{"compound": "ε-Ag3Sn", "method": "r2SCAN", "longest distance from Sn to its first shell of neighbours [Å]": 3.027}